Computed values

Ge (germanium), C-vacancy complex by r2SCAN -> (-1/0) thermodynamic transition level above the valence band edge 0.09 eV, (-2/-1) thermodynamic transition level above the valence band edge 0.25 eV, (-3/-2) thermodynamic transition level above the valence band edge 0.47 eV
Zn0.25Mn0.75V2O4 (I41/a), random alloy by r2SCAN+U -> ΔE_mix 2.0 meV/atom, regular-solution coefficient of the mixing energy 0.075 eV per shared site, volumetric mass density 4.82 g/cc, departure of the cell volume from Vegard's law (positive if larger) 0.1 %
cristobalite-type BAsO4 (I-4), B on As's site by r2SCAN with HSE06 band edges (remark: further charges may be stable) -> zero-phonon line (ZPL) for hole capture at q = -2 3.74 eV, Franck–Condon shift for hole capture at charge -2 0.82 eV, mean energy of the phonons coupled to hole capture by a centre of charge -2 113 meV, lower bound on the Huang–Rhys factor S for hole capture in charge state -2 7.2, ΔE_b (classical, nonradiative hole capture, q = -2) 2.60 eV, PL peak position for radiative hole capture by the -2 charge state 2.92 eV
ScRh2Si2 (I4/mmm), (001) surface, ending in Si over 2 Rh by r2SCAN -> work function 4.66 eV
In2TeSe2 (I41md), neutral vacant Te site, Te-rich by r2SCAN+rVV10 -> defect formation enthalpy ΔH_f 1.58 eV
PdSeO3 (palladium selenite) (P21/m), N atom occupying an O lattice site, 2e (0.29, 0.25, 0.94) by r2SCAN+rVV10 with HSE06 band edges -> zero-phonon line (ZPL) for hole capture at q = -1 1.46 eV, Franck–Condon shift for hole capture at charge -1 0.36 eV, mean energy of the phonons coupled to hole capture by a centre of charge -1 42 meV, lower bound on the Huang–Rhys factor S for hole capture in charge state -1 8.6, ΔE_b (classical, nonradiative hole capture, q = -1) 0.83 eV, PL peak position for radiative hole capture by the -1 charge state 1.10 eV
Ca3C3Cl2 (Cmcm), (130)-oriented surface, Cl-terminated, with Ca beneath, from the bulk band edges by r2SCAN -> IP 3.51 eV
Ba2TiS4 (barium titanium sulfide) (P21/m), native Ti interstitial, in the growth regime where the defect forms most readily by r2SCAN+rVV10 with HSE06 band edges -> midgap formation energy 1.83 eV
RbPt2S3 (rubidium platinum sulfide) (R-3m), Br atom occupying a S lattice site by r2SCAN with HSE06 band edges -> (0/+1) thermodynamic transition level above the valence band edge 1.23 eV, (0/+1) thermodynamic transition level below the conduction band edge 0.94 eV, (-1/0) thermodynamic transition level above the valence band edge 1.86 eV, (-1/0) thermodynamic transition level below the conduction band edge 0.31 eV
spinel magnesium gallate, (110)-oriented surface, terminated by a half-occupied layer of Ga, with O beneath by r2SCAN -> specific surface energy 1.70 J m-2
LaScGe (lanthanum scandium germanide) (I4/mmm), neutral vacant Sc site, Sc-rich by r2SCAN -> defect formation enthalpy ΔH_f 1.41 eV
CoV2Se4 (cobalt vanadium selenide) (C2/m), (20-1)-oriented surface, Se-terminated, with VSe beneath, from the bulk band edges by HSE06 -> E_vac − E_CBM 4.62 eV